Simulation summary

Ta4WC2N3 [No. 156], neutral Va_W, 40-atom cell by PBEsol -> mean density of states in a window of roughly ±0.4 eV centred on EF 0.387 states/eV per atom